Relaxed structures from a DFT study of these cases:
- tris(acetylacetonato)ruthenium adsorbed on a full inhibitor layer of aniline (bound by aniline → C6H6N* + ½ H2; 1.9 per nm²) on bare Ru(0001)
- the reaction Ru(acac)3 → C15H20O6Ru* + H* (by C-H scission; Ru(acac)3 = tris(acetylacetonato)ruthenium) at a full inhibitor layer of aniline (bound by aniline → C6H6N* + ½ H2; 1.9 per nm²) on bare Ru(0001)
- the reaction [C6H5N]H* + Ru(acac)3 → [C6H5N]Ru(acac)2* + Hacac (Ru(acac)3 = tris(acetylacetonato)ruthenium) at a full inhibitor layer of aniline (bound by aniline → C6H6N* + ½ H2; 1.9 per nm²) on bare Ru(0001)
- the reaction Ru(acac)3 → Ru(acac)2* + acac* (Ru(acac)3 = tris(acetylacetonato)ruthenium) at a full inhibitor layer of aniline (bound by aniline → C6H6N* + ½ H2; 1.9 per nm²) on bare Ru(0001)
- tris(acetylacetonato)ruthenium adsorbed on a full inhibitor layer of aniline (bound by aniline → C6H6N* + ½ H2; 1.9 per nm²), less one molecule per cell, on bare Ru(0001)
- the reaction Ru(acac)3 → Ru(acac)2* + acac* (Ru(acac)3 = tris(acetylacetonato)ruthenium) at a full inhibitor layer of aniline (bound by aniline → C6H6N* + ½ H2; 1.9 per nm²), less one molecule per cell, on bare Ru(0001)

They can include metastable forms and reference structures, such as a clean host or a free molecule. Learned potentials proposed many of the starting structures, and made any amorphous part.

A slab (C33H39N3O6Ru101, net moment 0.9 μB), relaxed in r2SCAN+rVV10 with the first 50 atoms held:
182
Lattice="13.485 0 0 -6.7425 11.6784 0 0 0 30" pbc="T T F"
Ru 0 1.557 6
Ru 2.697 1.557 6
Ru 5.394 1.557 6
Ru 8.091 1.557 6
Ru 10.788 1.557 6
Ru -1.349 3.893 6
Ru 1.348 3.893 6
Ru 4.045 3.893 6
Ru 6.742 3.893 6
Ru 9.439 3.893 6
Ru -2.697 6.229 6
Ru 0 6.229 6
Ru 2.697 6.229 6
Ru 5.394 6.229 6
Ru 8.091 6.229 6
Ru -4.046 8.564 6
Ru -1.349 8.564 6
Ru 1.348 8.564 6
Ru 4.045 8.564 6
Ru 6.742 8.564 6
Ru -5.394 10.9 6
Ru -2.697 10.9 6
Ru 0 10.9 6
Ru 2.697 10.9 6
Ru 5.394 10.9 6
Ru 1.348 0.779 8.126
Ru 4.045 0.779 8.126
Ru 6.742 0.779 8.126
Ru 9.439 0.779 8.126
Ru 12.136 0.779 8.126
Ru 0 3.114 8.126
Ru 2.697 3.114 8.126
Ru 5.394 3.114 8.126
Ru 8.091 3.114 8.126
Ru 10.788 3.114 8.126
Ru -1.349 5.45 8.126
Ru 1.348 5.45 8.126
Ru 4.045 5.45 8.126
Ru 6.742 5.45 8.126
Ru 9.439 5.45 8.126
Ru -2.697 7.786 8.126
Ru 0 7.786 8.126
Ru 2.697 7.786 8.126
Ru 5.394 7.786 8.126
Ru 8.091 7.786 8.126
Ru -4.046 10.121 8.126
Ru -1.349 10.121 8.126
Ru 1.348 10.121 8.126
Ru 4.045 10.121 8.126
Ru 6.742 10.121 8.126
Ru 2.691 1.562 10.238
Ru 8.097 1.553 10.25
Ru -1.353 3.893 10.224
Ru 1.35 3.901 10.248
Ru 4.052 3.891 10.248
Ru 6.742 3.883 10.249
Ru 5.397 6.231 10.229
Ru -1.344 8.554 10.242
Ru 4.043 8.565 10.249
Ru 6.746 8.563 10.25
Ru -2.694 10.903 10.226
Ru 5.399 1.548 10.264
Ru -0.004 1.551 10.253
Ru 10.799 1.556 10.255
Ru 9.441 3.897 10.252
Ru -2.705 6.231 10.258
Ru 0.008 6.218 10.267
Ru 2.702 6.231 10.266
Ru 8.082 6.233 10.276
Ru -4.042 8.564 10.262
Ru 1.353 8.563 10.256
Ru -5.388 10.902 10.259
Ru -0.002 10.908 10.262
Ru 2.699 10.911 10.253
Ru 5.401 10.899 10.258
Ru 12.155 0.728 12.311
Ru 1.348 0.781 12.295
Ru 4.029 0.827 12.328
Ru 9.443 0.762 12.285
Ru 0.03 3.09 12.299
Ru 2.705 3.119 12.271
Ru 5.407 3.109 12.294
Ru 8.103 3.089 12.273
Ru 4.056 5.436 12.325
Ru 6.774 5.405 12.333
Ru 9.444 5.447 12.294
Ru -1.36 5.49 12.329
Ru -2.677 7.783 12.289
Ru 0.041 7.803 12.28
Ru 2.669 7.839 12.304
Ru 5.388 7.832 12.339
Ru -4.046 10.129 12.321
Ru -1.314 10.083 12.328
Ru 1.393 10.102 12.286
Ru 4.038 10.161 12.295
Ru 6.728 10.159 12.288
Ru 6.782 0.791 12.369
Ru 10.769 3.097 12.355
Ru 1.365 5.46 12.363
Ru 8.119 7.785 12.351
C 2.963 0.071 14.438
C -1.244 2.507 14.428
C -0.01 3.241 14.426
C -0.03 4.691 14.442
C 4.361 7.09 14.426
C -2.65 9.571 14.426
C -1.283 11.658 14.447
C 4.227 0.744 14.459
N 6.633 0.672 14.503
C 10.977 3.172 14.514
C -2.522 4.603 14.459
C 5.464 4.891 14.451
C -1.307 5.373 14.486
N 1.158 5.359 14.5
C 6.753 5.519 14.488
C 4.258 5.657 14.473
C 6.844 6.965 14.451
N 8.034 7.627 14.489
C 5.628 7.756 14.473
C -1.36 10.209 14.478
C -3.869 10.32 14.477
H 12.286 1.458 14.729
H 5.414 3.836 14.727
H 10.04 5.106 14.747
H 8.779 6.965 14.713
H 3.475 7.666 14.7
H -2.704 8.513 14.692
H 4.272 10.534 14.729
H 7.398 0.047 14.755
H 2.082 0.63 14.758
H 0.871 2.756 14.824
H 3.332 5.222 14.83
H 0.987 6.334 14.751
H 4.295 1.741 14.873
H 10.125 2.646 14.93
H 7.592 4.964 14.898
H -1.328 6.377 14.901
H 5.713 8.752 14.895
H -0.513 9.664 14.883
H -4.763 9.845 14.863
H 9.925 0.009 15.451
H 2.83 3.187 15.568
C 3.675 10.728 15.636
H 2.918 9.951 15.74
O 12.225 0.052 16.728
C 2.849 3.242 16.663
H -4.59 8.447 16.722
C 4.58 10.84 16.822
H 3.035 4.276 16.944
O 1.334 1.48 16.998
H 3.667 2.605 17.012
C 1.56 2.727 17.226
H -2.993 8.792 17.448
C -4.067 8.731 17.634
O -5.681 10.44 17.591
H 3.566 9.273 17.835
C 0.705 3.595 17.895
H 0.978 4.641 17.901
C 4.351 10.011 17.933
H -2.276 4.404 18.134
C -4.603 10.041 18.142
Ru 0.109 0.419 18.174
H -4.226 7.955 18.389
C -0.531 3.249 18.472
O -0.95 2.067 18.65
C -1.482 4.337 18.884
H -0.99 5.306 18.95
C 4.96 10.125 19.18
C -3.918 10.691 19.179
H -3.002 10.22 19.51
O 5.86 10.978 19.494
O 1.384 0.859 19.645
H -1.95 4.087 19.835
C 2.439 0.171 19.86
H 3.773 8.518 20.006
C 4.542 9.226 20.306
H 5.416 8.681 20.668
H 3.574 1.733 20.759
C 3.299 0.698 20.974
H 4.2 0.107 21.116
H 4.176 9.83 21.139
H 2.722 0.708 21.901

A slab (C33H39N3O6Ru101, net moment 0.9 μB), relaxed in r2SCAN+rVV10 with the first 50 atoms held:
182
Lattice="13.485 0 0 -6.7425 11.6784 0 0 0 30" pbc="T T F"
Ru 0 1.557 6
Ru 2.697 1.557 6
Ru 5.394 1.557 6
Ru 8.091 1.557 6
Ru 10.788 1.557 6
Ru -1.349 3.893 6
Ru 1.348 3.893 6
Ru 4.045 3.893 6
Ru 6.742 3.893 6
Ru 9.439 3.893 6
Ru -2.697 6.229 6
Ru 0 6.229 6
Ru 2.697 6.229 6
Ru 5.394 6.229 6
Ru 8.091 6.229 6
Ru -4.046 8.564 6
Ru -1.349 8.564 6
Ru 1.348 8.564 6
Ru 4.045 8.564 6
Ru 6.742 8.564 6
Ru -5.394 10.9 6
Ru -2.697 10.9 6
Ru 0 10.9 6
Ru 2.697 10.9 6
Ru 5.394 10.9 6
Ru 1.348 0.779 8.126
Ru 4.045 0.779 8.126
Ru 6.742 0.779 8.126
Ru 9.439 0.779 8.126
Ru 12.136 0.779 8.126
Ru 0 3.114 8.126
Ru 2.697 3.114 8.126
Ru 5.394 3.114 8.126
Ru 8.091 3.114 8.126
Ru 10.788 3.114 8.126
Ru -1.349 5.45 8.126
Ru 1.348 5.45 8.126
Ru 4.045 5.45 8.126
Ru 6.742 5.45 8.126
Ru 9.439 5.45 8.126
Ru -2.697 7.786 8.126
Ru 0 7.786 8.126
Ru 2.697 7.786 8.126
Ru 5.394 7.786 8.126
Ru 8.091 7.786 8.126
Ru -4.046 10.121 8.126
Ru -1.349 10.121 8.126
Ru 1.348 10.121 8.126
Ru 4.045 10.121 8.126
Ru 6.742 10.121 8.126
Ru 2.691 1.562 10.237
Ru -1.352 3.893 10.224
Ru 1.351 3.901 10.248
Ru 4.052 3.89 10.247
Ru 6.742 3.882 10.249
Ru 5.397 6.231 10.229
Ru -1.343 8.554 10.241
Ru 4.043 8.564 10.248
Ru 6.746 8.564 10.249
Ru -2.693 10.903 10.225
Ru 5.399 1.548 10.264
Ru -0.004 1.552 10.253
Ru 8.097 1.553 10.25
Ru 10.799 1.557 10.255
Ru 9.44 3.897 10.252
Ru -2.705 6.23 10.258
Ru 0.009 6.218 10.266
Ru 2.702 6.23 10.265
Ru 8.081 6.232 10.275
Ru -4.042 8.564 10.261
Ru 1.353 8.564 10.256
Ru -5.388 10.902 10.258
Ru -0.001 10.908 10.262
Ru 2.699 10.912 10.254
Ru 5.402 10.899 10.258
Ru 12.155 0.728 12.311
Ru 1.349 0.781 12.295
Ru 4.028 0.827 12.328
Ru 9.442 0.761 12.286
Ru 0.03 3.088 12.3
Ru 2.704 3.119 12.271
Ru 5.407 3.11 12.294
Ru 8.101 3.089 12.273
Ru 4.055 5.436 12.325
Ru 6.773 5.406 12.332
Ru 9.444 5.446 12.295
Ru -1.358 5.489 12.324
Ru -2.677 7.783 12.289
Ru 0.041 7.803 12.28
Ru 2.671 7.838 12.305
Ru 5.386 7.833 12.338
Ru -4.045 10.128 12.318
Ru -1.315 10.084 12.325
Ru 1.393 10.102 12.287
Ru 4.037 10.161 12.295
Ru 6.727 10.159 12.288
Ru 6.781 0.789 12.37
Ru 10.768 3.098 12.355
Ru 1.363 5.46 12.364
Ru 8.118 7.784 12.35
C 2.962 0.078 14.436
C -1.243 2.499 14.432
C -0.012 3.237 14.433
C -0.037 4.688 14.445
C 4.36 7.098 14.426
C -2.662 9.574 14.427
C -1.285 11.654 14.448
C 4.228 0.745 14.459
N 6.633 0.664 14.504
C 10.976 3.159 14.514
C -2.53 4.588 14.456
C 5.455 4.896 14.454
C -1.318 5.364 14.481
N 1.148 5.36 14.502
C 6.746 5.521 14.487
C 4.252 5.665 14.473
C 6.841 6.967 14.45
N 8.034 7.624 14.487
C 5.628 7.76 14.474
C -1.369 10.206 14.476
C -3.876 10.327 14.475
H 12.291 1.451 14.733
H 5.403 3.841 14.731
H 10.03 5.089 14.744
H 8.776 6.959 14.708
H 3.475 7.676 14.698
H -2.72 8.516 14.693
H 4.307 10.63 14.746
H 7.396 0.034 14.754
H 2.083 0.641 14.756
H 0.87 2.757 14.833
H 3.323 5.232 14.824
H 0.974 6.335 14.752
H 4.301 1.743 14.868
H 10.123 2.628 14.922
H 7.585 4.963 14.893
H -1.345 6.37 14.892
H 5.715 8.758 14.89
H -0.523 9.655 14.876
H -4.776 9.856 14.853
H 9.941 0.052 15.522
H 2.826 3.201 15.569
H 2.974 9.98 15.745
C 3.714 10.775 15.664
C 2.882 3.246 16.663
H -4.552 8.437 16.654
O 12.278 0.068 16.761
C 4.625 10.863 16.848
H 3.072 4.278 16.948
O 1.38 1.476 17.018
H 3.715 2.611 16.977
C 1.616 2.718 17.266
H -2.981 8.68 17.478
C -4.066 8.669 17.6
O -5.64 10.414 17.579
H 3.592 9.302 17.851
C 0.792 3.57 17.991
H 1.079 4.612 18.028
C 4.391 10.024 17.951
C -4.567 9.988 18.121
Ru 0.176 0.395 18.2
H -4.309 7.88 18.318
H -2.134 4.46 18.37
C -0.427 3.218 18.601
O -0.863 2.036 18.736
C -1.338 4.301 19.103
H -0.811 5.243 19.245
C 5.007 10.117 19.197
C -3.861 10.613 19.158
H -2.95 10.122 19.476
O 5.929 10.946 19.514
O 1.477 0.798 19.658
C 2.524 0.093 19.855
H -1.807 3.989 20.035
H 3.83 8.492 19.999
C 4.558 9.232 20.322
H 3.752 1.607 20.712
H 5.426 8.729 20.753
C 3.408 0.6 20.959
H 4.121 9.846 21.112
H -2.472 11.637 21.125
H 2.828 0.677 21.88

A slab (C33H39N3O6Ru101, net moment 0.8 μB), relaxed in r2SCAN+rVV10 with the first 50 atoms held:
182
Lattice="13.485 0 0 -6.7425 11.6784 0 0 0 30" pbc="T T F"
Ru 0 1.557 6
Ru 2.697 1.557 6
Ru 5.394 1.557 6
Ru 8.091 1.557 6
Ru 10.788 1.557 6
Ru -1.349 3.893 6
Ru 1.348 3.893 6
Ru 4.045 3.893 6
Ru 6.742 3.893 6
Ru 9.439 3.893 6
Ru -2.697 6.229 6
Ru 0 6.229 6
Ru 2.697 6.229 6
Ru 5.394 6.229 6
Ru 8.091 6.229 6
Ru -4.046 8.564 6
Ru -1.349 8.564 6
Ru 1.348 8.564 6
Ru 4.045 8.564 6
Ru 6.742 8.564 6
Ru -5.394 10.9 6
Ru -2.697 10.9 6
Ru 0 10.9 6
Ru 2.697 10.9 6
Ru 5.394 10.9 6
Ru 1.348 0.779 8.126
Ru 4.045 0.779 8.126
Ru 6.742 0.779 8.126
Ru 9.439 0.779 8.126
Ru 12.136 0.779 8.126
Ru 0 3.114 8.126
Ru 2.697 3.114 8.126
Ru 5.394 3.114 8.126
Ru 8.091 3.114 8.126
Ru 10.788 3.114 8.126
Ru -1.349 5.45 8.126
Ru 1.348 5.45 8.126
Ru 4.045 5.45 8.126
Ru 6.742 5.45 8.126
Ru 9.439 5.45 8.126
Ru -2.697 7.786 8.126
Ru 0 7.786 8.126
Ru 2.697 7.786 8.126
Ru 5.394 7.786 8.126
Ru 8.091 7.786 8.126
Ru -4.046 10.121 8.126
Ru -1.349 10.121 8.126
Ru 1.348 10.121 8.126
Ru 4.045 10.121 8.126
Ru 6.742 10.121 8.126
Ru 2.693 1.561 10.238
Ru -1.346 3.895 10.224
Ru 1.349 3.901 10.249
Ru 4.056 3.891 10.247
Ru 9.44 3.893 10.249
Ru 5.4 6.228 10.221
Ru -1.344 8.554 10.236
Ru 6.749 8.558 10.246
Ru -2.698 10.908 10.218
Ru 5.401 1.547 10.275
Ru 8.106 1.547 10.279
Ru 10.791 1.547 10.261
Ru -0.002 1.553 10.257
Ru 6.749 3.877 10.256
Ru -2.703 6.233 10.258
Ru 0.005 6.217 10.264
Ru 2.697 6.234 10.258
Ru 8.084 6.232 10.27
Ru -4.044 8.561 10.262
Ru 1.353 8.568 10.258
Ru 4.046 8.562 10.255
Ru -5.387 10.904 10.251
Ru 0.009 10.916 10.253
Ru 2.697 10.913 10.27
Ru 5.402 10.901 10.254
Ru 12.186 0.735 12.29
Ru 1.344 0.776 12.301
Ru 4.03 0.825 12.33
Ru 0.037 3.097 12.315
Ru 2.708 3.118 12.269
Ru 5.408 3.115 12.306
Ru 8.107 3.102 12.284
Ru 10.793 3.118 12.304
Ru 4.053 5.44 12.301
Ru 6.784 5.393 12.336
Ru -1.368 5.505 12.345
Ru 9.452 5.457 12.293
Ru -2.688 7.795 12.287
Ru 0.036 7.809 12.279
Ru 2.661 7.83 12.3
Ru 5.4 7.813 12.317
Ru -4.056 10.113 12.33
Ru -1.322 10.097 12.282
Ru 1.378 10.071 12.285
Ru 4.057 10.124 12.292
Ru 6.735 10.155 12.277
Ru 9.455 0.74 12.384
Ru 6.756 0.819 12.379
Ru 1.373 5.465 12.355
Ru 8.106 7.78 12.355
C 2.831 0.091 14.41
C -1.263 2.634 14.407
C 0.002 3.315 14.447
C 10.98 3.344 14.443
C -2.463 4.779 14.416
C 0.025 4.767 14.449
C 5.556 4.764 14.375
C 4.304 5.468 14.435
C 4.331 6.897 14.415
C 6.824 6.906 14.444
C 5.566 7.631 14.446
C -2.872 9.542 14.385
C -1.553 10.14 14.399
C -1.444 11.577 14.403
C 4.118 0.727 14.459
O 9.445 0.721 14.51
N 1.232 5.392 14.505
C -1.226 5.497 14.495
C 6.809 5.458 14.483
N 7.975 7.634 14.5
C -4.05 10.343 14.48
N 6.533 0.504 14.603
H 5.028 10.903 14.613
H 0.514 11.46 14.566
H 1.961 0.688 14.694
H 12.213 1.585 14.697
H 5.558 3.709 14.666
H 10.108 5.305 14.699
H 1.095 6.374 14.749
H 3.42 7.423 14.703
H -2.951 8.496 14.689
H 10.092 2.853 14.818
H 3.412 4.976 14.802
H 8.745 7.014 14.753
H -4.965 9.891 14.842
H 3.545 9.966 14.827
H 4.221 1.702 14.924
H 0.862 2.823 14.889
H 7.66 4.932 14.908
H -1.207 6.507 14.895
H 5.592 8.62 14.888
H -0.745 9.583 14.86
C 4.188 10.72 15.309
C 10.132 0.289 15.483
H 1.832 8.502 15.95
H 4.58 10.327 16.247
O 8.321 2.363 16.441
O 1.123 10.968 16.646
Ru 6.786 1.008 16.655
C 10.228 0.998 16.702
O 5.599 2.632 16.669
H 3.405 3.966 16.922
C 9.429 2.082 17.037
C 1.684 8.726 17.014
H 4.686 5.148 17.12
C 0.705 9.86 17.121
O 5.12 0.019 17.164
H -3.705 10.079 17.291
H 11.016 0.704 17.384
H 2.653 9.028 17.415
H 1.338 7.826 17.519
H 10.137 3.981 17.638
C 4.207 4.285 17.59
C -0.57 9.618 17.648
C -1.649 10.507 17.626
C 5.209 3.177 17.755
H -0.758 8.627 18.037
C 9.85 3.037 18.113
C -2.995 10.066 18.122
H 3.784 4.594 18.544
H -2.969 9.065 18.55
O 7.167 1.074 18.629
H 10.699 2.669 18.687
H 9.008 3.251 18.773
H -3.358 10.776 18.868
C 5.639 2.851 19.05
C 6.563 1.871 19.421
H 5.21 3.434 19.855
C 6.938 1.708 20.867
H 7.986 1.988 21.004
H 6.85 0.658 21.149
H 6.321 2.318 21.525

A slab (C33H39N3O6Ru101, net moment 2.1 μB), relaxed in r2SCAN+rVV10 with the first 50 atoms held:
182
Lattice="13.485 0 0 -6.7425 11.6784 0 0 0 30" pbc="T T F"
Ru 0 1.557 6
Ru 2.697 1.557 6
Ru 5.394 1.557 6
Ru 8.091 1.557 6
Ru 10.788 1.557 6
Ru -1.349 3.893 6
Ru 1.348 3.893 6
Ru 4.045 3.893 6
Ru 6.742 3.893 6
Ru 9.439 3.893 6
Ru -2.697 6.229 6
Ru 0 6.229 6
Ru 2.697 6.229 6
Ru 5.394 6.229 6
Ru 8.091 6.229 6
Ru -4.046 8.564 6
Ru -1.349 8.564 6
Ru 1.348 8.564 6
Ru 4.045 8.564 6
Ru 6.742 8.564 6
Ru -5.394 10.9 6
Ru -2.697 10.9 6
Ru 0 10.9 6
Ru 2.697 10.9 6
Ru 5.394 10.9 6
Ru 1.348 0.779 8.126
Ru 4.045 0.779 8.126
Ru 6.742 0.779 8.126
Ru 9.439 0.779 8.126
Ru 12.136 0.779 8.126
Ru 0 3.114 8.126
Ru 2.697 3.114 8.126
Ru 5.394 3.114 8.126
Ru 8.091 3.114 8.126
Ru 10.788 3.114 8.126
Ru -1.349 5.45 8.126
Ru 1.348 5.45 8.126
Ru 4.045 5.45 8.126
Ru 6.742 5.45 8.126
Ru 9.439 5.45 8.126
Ru -2.697 7.786 8.126
Ru 0 7.786 8.126
Ru 2.697 7.786 8.126
Ru 5.394 7.786 8.126
Ru 8.091 7.786 8.126
Ru -4.046 10.121 8.126
Ru -1.349 10.121 8.126
Ru 1.348 10.121 8.126
Ru 4.045 10.121 8.126
Ru 6.742 10.121 8.126
Ru 5.396 1.55 10.241
Ru 2.688 1.565 10.244
Ru -1.348 3.898 10.223
Ru 1.344 3.91 10.243
Ru 4.053 3.895 10.242
Ru 6.746 3.876 10.24
Ru 9.445 3.896 10.24
Ru 5.396 6.223 10.228
Ru -4.049 8.563 10.247
Ru -1.345 8.557 10.231
Ru 6.739 8.563 10.232
Ru -5.399 10.896 10.248
Ru -2.695 10.896 10.216
Ru -0.012 1.549 10.251
Ru 8.099 1.543 10.258
Ru 10.792 1.547 10.254
Ru -2.703 6.231 10.25
Ru 0.006 6.224 10.256
Ru 2.7 6.236 10.287
Ru 8.087 6.233 10.262
Ru 1.342 8.566 10.251
Ru 4.059 8.584 10.267
Ru -0.002 10.904 10.269
Ru 2.713 10.907 10.27
Ru 5.394 10.893 10.32
Ru 1.334 0.79 12.303
Ru 4.023 0.822 12.279
Ru 6.733 0.811 12.32
Ru 0.012 3.107 12.284
Ru 2.689 3.119 12.261
Ru 5.394 3.115 12.284
Ru 8.125 3.1 12.256
Ru 10.808 3.115 12.33
Ru 1.363 5.446 12.347
Ru 4.058 5.441 12.332
Ru 6.793 5.372 12.322
Ru 9.469 5.455 12.275
Ru -2.68 7.804 12.267
Ru 0.006 7.795 12.273
Ru 2.664 7.818 12.294
Ru 5.42 7.764 12.312
Ru 8.099 7.781 12.343
Ru -4.054 10.113 12.302
Ru -1.325 10.088 12.338
Ru 1.389 10.088 12.283
Ru 9.441 0.778 12.356
Ru 12.158 0.8 12.358
Ru -1.378 5.521 12.383
Ru 6.784 10.109 12.378
Ru 4.052 10.131 12.45
O 2.571 9.486 14.049
C -3.894 11.665 14.313
C 5.317 0.125 14.394
C 4.038 0.783 14.4
N 6.446 0.89 14.412
C -0.219 3.301 14.405
C 5.726 4.503 14.403
C 0.007 4.727 14.424
C -2.455 5.087 14.419
C 6.838 6.742 14.424
C 5.529 7.37 14.421
N 7.966 7.517 14.444
C -3.864 10.238 14.44
Ru 5.838 10.992 14.377
H 1.905 0.482 14.534
O 9.42 0.876 14.457
C -1.572 2.795 14.477
C 10.796 3.659 14.474
C 4.428 5.119 14.483
N 1.297 5.179 14.454
C 6.918 5.299 14.475
C -1.129 5.619 14.516
C 4.355 6.533 14.454
C -2.588 9.598 14.457
C -1.371 10.351 14.475
H 7.211 0.302 14.732
H 5.824 3.442 14.658
H -3.269 5.735 14.738
H 8.759 6.928 14.692
H 3.991 1.787 14.811
H 11.77 1.781 14.831
H 0.556 2.689 14.844
H 9.848 3.297 14.848
H 3.576 4.551 14.841
H 7.839 4.844 14.831
H 1.329 6.125 14.822
H 3.446 7.009 14.794
H -2.549 8.549 14.759
H -4.736 9.697 14.787
H -0.972 6.617 14.91
H 0.721 7.973 14.898
H 5.456 8.316 14.937
H -0.481 9.918 14.907
C 1.951 9.652 15.198
C 9.036 0.459 15.58
O 0.239 0.712 15.594
C 1.286 8.426 15.727
O 6.72 9.66 15.799
C 1.851 10.827 15.903
H 2.05 7.727 16.077
O 4.595 11.25 16.156
H 7.988 2.117 16.362
H 2.233 2.233 16.481
C 8.857 1.512 16.642
H 0.612 8.643 16.555
C 0.917 0.558 16.667
H 9.73 2.162 16.672
O 4.031 8.39 16.781
C 7.356 9.807 16.873
H 1.396 10.73 16.88
C 1.532 1.821 17.213
H 8.525 8.078 17.231
C -5.617 11.035 17.33
H 11.911 1.685 17.352
H 0.757 2.576 17.362
C 4.684 11.262 17.428
H 6.801 7.856 17.523
H 8.688 1.084 17.628
C 7.631 8.55 17.651
C 4.198 8.825 17.928
C 11.719 0.918 18.1
H 2.061 1.65 18.149
C 4.491 10.177 18.278
H -5.053 11.046 18.252
H 10.875 1.225 18.72
H 3.896 6.852 18.723
H 7.805 8.751 18.708
H 12.587 0.834 18.757
C 4.091 7.855 19.098
H 4.596 10.384 19.339
H 5.013 7.852 19.685
H 3.285 8.155 19.773

A slab (C33H39N3O6Ru101, net moment 0.3 μB), relaxed in r2SCAN+rVV10 with the first 50 atoms held:
182
Lattice="13.485 0 0 -6.7425 11.6784 0 0 0 30" pbc="T T F"
Ru 0 1.557 6
Ru 2.697 1.557 6
Ru 5.394 1.557 6
Ru 8.091 1.557 6
Ru 10.788 1.557 6
Ru -1.349 3.893 6
Ru 1.348 3.893 6
Ru 4.045 3.893 6
Ru 6.742 3.893 6
Ru 9.439 3.893 6
Ru -2.697 6.229 6
Ru 0 6.229 6
Ru 2.697 6.229 6
Ru 5.394 6.229 6
Ru 8.091 6.229 6
Ru -4.046 8.564 6
Ru -1.349 8.564 6
Ru 1.348 8.564 6
Ru 4.045 8.564 6
Ru 6.742 8.564 6
Ru -5.394 10.9 6
Ru -2.697 10.9 6
Ru 0 10.9 6
Ru 2.697 10.9 6
Ru 5.394 10.9 6
Ru 1.348 0.779 8.126
Ru 4.045 0.779 8.126
Ru 6.742 0.779 8.126
Ru 9.439 0.779 8.126
Ru 12.136 0.779 8.126
Ru 0 3.114 8.126
Ru 2.697 3.114 8.126
Ru 5.394 3.114 8.126
Ru 8.091 3.114 8.126
Ru 10.788 3.114 8.126
Ru -1.349 5.45 8.126
Ru 1.348 5.45 8.126
Ru 4.045 5.45 8.126
Ru 6.742 5.45 8.126
Ru 9.439 5.45 8.126
Ru -2.697 7.786 8.126
Ru 0 7.786 8.126
Ru 2.697 7.786 8.126
Ru 5.394 7.786 8.126
Ru 8.091 7.786 8.126
Ru -4.046 10.121 8.126
Ru -1.349 10.121 8.126
Ru 1.348 10.121 8.126
Ru 4.045 10.121 8.126
Ru 6.742 10.121 8.126
Ru -0.003 1.552 10.246
Ru 2.663 1.578 10.199
Ru 5.421 1.562 10.221
Ru 10.781 1.554 10.25
Ru -1.346 3.896 10.223
Ru 9.449 3.901 10.24
Ru 5.398 6.226 10.233
Ru -1.345 8.56 10.218
Ru 4.041 8.568 10.242
Ru 6.748 8.55 10.242
Ru -2.692 10.87 10.22
Ru 8.11 1.549 10.258
Ru 1.343 3.903 10.262
Ru 4.068 3.895 10.272
Ru 6.735 3.887 10.257
Ru -2.697 6.229 10.251
Ru 0.008 6.22 10.271
Ru 2.703 6.222 10.275
Ru 8.084 6.23 10.268
Ru -4.048 8.558 10.259
Ru 1.349 8.567 10.274
Ru -5.389 10.895 10.253
Ru 0.008 10.884 10.269
Ru 2.689 10.907 10.264
Ru 5.394 10.894 10.26
Ru 4.021 0.804 12.197
Ru 6.738 0.8 12.298
Ru 12.151 0.767 12.282
Ru 0.028 3.106 12.315
Ru 2.692 3.109 12.284
Ru 8.129 3.111 12.262
Ru 10.79 3.115 12.31
Ru 4.069 5.432 12.33
Ru 6.79 5.399 12.322
Ru -1.358 5.502 12.342
Ru 9.46 5.457 12.283
Ru -2.676 7.803 12.269
Ru -0.02 7.833 12.279
Ru 2.692 7.786 12.283
Ru 5.398 7.803 12.328
Ru 4.067 10.14 12.328
Ru 6.735 10.119 12.278
Ru 1.383 0.754 12.381
Ru 9.423 0.8 12.363
Ru 5.449 3.011 12.371
Ru 1.369 5.468 12.363
Ru 8.135 7.773 12.35
Ru -4.021 10.101 12.35
Ru 1.34 10.097 12.392
Ru -1.352 10.156 12.356
H -0.004 0.015 13.318
N 5.825 1.576 14.032
C 4.68 0.745 14.242
C 3.377 1.318 14.318
C -1.892 10.964 14.342
C 2.169 0.512 14.435
C -1.271 2.606 14.437
C 10.959 3.286 14.449
C -2.515 4.72 14.404
C -0.025 4.769 14.449
C 6.948 6.891 14.436
C 4.457 7.026 14.436
C 5.733 7.675 14.448
O 9.393 0.546 14.546
H 3.309 2.393 14.532
C -0.021 3.316 14.451
C 5.553 4.836 14.455
N 1.176 5.413 14.51
C -1.292 5.466 14.492
C 6.849 5.451 14.472
C 4.344 5.595 14.486
N 8.118 7.588 14.49
H 2.086 8.929 14.542
C -3.099 10.165 14.491
C 4.193 10.401 14.455
C -4.388 10.741 14.497
C 2.865 10.914 14.454
C 1.762 9.972 14.603
H 5.499 3.794 14.742
H 10.047 5.224 14.692
H 8.886 6.959 14.72
H 3.586 7.597 14.748
H 12.212 1.567 14.755
H 10.091 2.772 14.838
H 1.018 6.392 14.754
H 4.941 11.115 14.784
H 6.403 1.76 14.858
H 0.851 2.853 14.897
H 7.691 4.884 14.861
H 3.43 5.16 14.878
H -1.313 6.471 14.901
H 5.855 8.667 14.857
H -2.997 9.152 14.87
H -5.206 10.127 14.86
H -1.029 10.665 14.912
H 4.266 9.459 14.977
H 1.378 0.912 15.068
H -0.414 8.452 15.095
C 0.823 10.105 15.674
C -0.014 8.902 16.012
O 7.536 2.376 16.439
O 0.702 11.118 16.416
H 0.616 8.16 16.515
Ru 8.881 0.857 16.663
H -0.827 9.177 16.683
H 5.613 3.857 16.95
O 10.386 2.087 17.142
C 7.72 3.465 17.084
H -1.298 3.964 17.077
O 3.404 11.029 17.058
H 6.591 5.301 17.317
C 10.201 3.309 17.468
C 8.967 3.971 17.488
C 6.487 4.227 17.48
H 4.257 8.615 17.662
C -2.037 4.036 17.879
H 8.96 4.965 17.918
H 5.55 9.784 17.868
H -2.223 5.085 18.103
C 3.597 10.562 18.229
C 4.601 9.444 18.287
O 8.277 1.027 18.541
H 6.327 4.068 18.551
H -1.604 3.548 18.756
H 4.763 9.083 19.3
C 2.954 10.986 19.397
C 8.727 0.312 19.498
H 3.222 10.477 20.312
H 7.027 0.525 20.76
C 8.112 0.625 20.832
H 8.322 1.663 21.097
H 1.741 11.651 21.619
